Calculated properties

Task: estimate the r²SCAN result for zinc oxide (P63mc, No. 186) (hexagonal wurtzite, hydrostatic pressure held at 4 GPa, shear in the (0001)[1-100] system, other stresses kept at their hydrostatic values, stress and strain zeroed after pressurization).
Answer: volume change (at 21% shear strain) -2.3 %, volume change (at 24.5% shear strain) -3.2 %, volume change (at 28% shear strain) -4.1 %, volume change (at 31.5% shear strain) -5.2 % and volume change (at 35% shear strain) -6.4 %